Computed values

According to r²SCAN, Li2MgO2 (Pbcn, orthorhombic) has a mass per unit volume of 2.45 g/cm3 and an atomization energy per atom of 4.33 eV atom⁻¹.
At the r²SCAN level, LuNiZn4 (P-6m2, hexagonal) shows a mass per unit volume of 8.96 g/cm3, a ΔE vs. competing phases of -5 meV per atom, an atomization energy per atom of 2.83 eV atom⁻¹ and a N(E_F) of 0.45 per eV per atom.
According to r²SCAN, Zr3Pt3Sb4 (I-43d, cubic) has a mass per unit volume of 10.60 g/cm3, a ΔE vs. competing phases of 64 meV per atom and an atomization energy per atom of 5.34 eV atom⁻¹.
At the r²SCAN+rVV10 level, Cs3Sn2I2Br5 (I4/mmm) shows a mass per unit volume of 4.25 g/cm3, a ΔE vs. competing phases of -1 meV per atom and an atomization energy per atom of 3.03 eV atom⁻¹.
According to r²SCAN+rVV10, GaTeF (Cmce, orthorhombic) has a mass per unit volume of 4.53 g/cm3 and an atomization energy per atom of 3.53 eV atom⁻¹.
When CuGe2P3 (phase not stated) is measured, the density is 4.318 g/cm³. At the r²SCAN level, CuGe2P3 (Cc) shows a mass per unit volume of 4.37 g/cm3, a ΔE vs. competing phases of -37 meV per atom and an atomization energy per atom of 3.78 eV atom⁻¹.
According to r²SCAN, Cu3Al (I4/mmm, tetragonal) has a mass per unit volume of 7.50 g/cm3, a ΔE vs. competing phases of 2 meV per atom, an atomization energy per atom of 4.02 eV atom⁻¹ and a N(E_F) of 0.31 per eV per atom.
At the r²SCAN level, Ac2BeO4 (Pnma, orthorhombic) shows a mass per unit volume of 9.15 g/cm3 and an atomization energy per atom of 6.59 eV atom⁻¹.
According to r²SCAN+rVV10, RbZnAs (P63/mmc, hexagonal) has a mass per unit volume of 4.50 g/cm3, a ΔE vs. competing phases of -84 meV per atom and an atomization energy per atom of 2.43 eV atom⁻¹.
According to r²SCAN+rVV10, MgHgAsO4 (P-1) has a mass per unit volume of 6.17 g/cm3, a ΔE vs. competing phases of 7 meV per atom and an atomization energy per atom of 4.16 eV atom⁻¹.
According to r²SCAN+rVV10, Ir2Ga2Ge (Pbcn, orthorhombic) has a mass per unit volume of 12.95 g/cm3, a ΔE vs. competing phases of 4 meV per atom, an atomization energy per atom of 5.52 eV atom⁻¹ and a N(E_F) of 0.04 per eV per atom.
According to r²SCAN, ε-vanadyl phosphate (Cc, monoclinic) has a mass per unit volume of 3.29 g/cm3, a ΔE vs. competing phases of -71 meV per atom and an atomization energy per atom of 5.61 eV atom⁻¹.
At the r²SCAN level, ordered Cd0.75Zn0.25GeO3 (I41/a, tetragonal) shows a mass per unit volume of 6.40 g/cm3, a ΔE vs. competing phases of 3 meV per atom and an atomization energy per atom of 4.39 eV atom⁻¹.
According to r²SCAN, K2Li2TiSe4 (C222, orthorhombic) has a mass per unit volume of 3.23 g/cm3, a ΔE vs. competing phases of 5 meV per atom and an atomization energy per atom of 3.63 eV atom⁻¹.
According to r²SCAN, RbTlO2 (R-3m) has a mass per unit volume of 7.89 g/cm3 and a ΔE vs. competing phases of -66 meV per atom.
At the r²SCAN level, sodium hexafluoroarsenate (Cm, monoclinic) shows a mass per unit volume of 2.85 g/cm3 and an atomization energy per atom of 3.71 eV atom⁻¹.
According to r²SCAN, Sb2O3(TeO3) (P21, monoclinic) has a mass per unit volume of 5.28 g/cm3, a ΔE vs. competing phases of 37 meV per atom and an atomization energy per atom of 4.03 eV atom⁻¹.
At the r²SCAN+rVV10 level, rubidium tetrachloroplatinate (P4/mmm, tetragonal) shows a mass per unit volume of 3.87 g/cm3, a ΔE vs. competing phases of 28 meV per atom and an atomization energy per atom of 3.49 eV atom⁻¹.
At the r²SCAN level, K2Pb2Ge2O7 (R-3m, rhombohedral) shows a mass per unit volume of 5.02 g/cm3, a ΔE vs. competing phases of 49 meV per atom and an atomization energy per atom of 4.40 eV atom⁻¹.
According to r²SCAN+rVV10, ZnBN (P-6m2) has a mass per unit volume of 4.22 g/cm3, a ΔE vs. competing phases of 110 meV per atom, an atomization energy per atom of 5.09 eV atom⁻¹ and a N(E_F) of 0.11 per eV per atom.
At the r²SCAN level, strontium hexafluorotitanate (R-3, rhombohedral) shows a mass per unit volume of 4.09 g/cm3 and an atomization energy per atom of 5.40 eV atom⁻¹.
According to r²SCAN+rVV10, BaPt (Cmcm) has a mass per unit volume of 9.56 g/cm3, a ΔE vs. competing phases of 44 meV per atom, an atomization energy per atom of 4.98 eV atom⁻¹ and a N(E_F) of 0.09 per eV per atom.
According to LDA, Ba5Ga (P4/mmm, tetragonal) has a mass per unit volume of 4.66 g/cm3 and a N(E_F) of 1.57 per eV per atom.
According to r²SCAN+rVV10, Sr2ZnWO6 (Fm-3m) has a mass per unit volume of 6.96 g/cm3, a ΔE vs. competing phases of 12 meV per atom and an atomization energy per atom of 5.86 eV atom⁻¹.